DFT results

PBEsol predicts that a (010) film of Y6N5F (about 10 Å thick ({110} on the underlying cubic axes), with In for the outermost Y) has a calculated band gap of 0.00 eV.
r2SCAN predicts that a neutral Ge-site vacancy (next to 1 Ge, 2 Si and 1 Sn) in ordered Si0.5Ge0.375Sn0.125 in No. 35 (32-atom supercell, referenced to the pure elements) has a formation energy of 2.56 eV.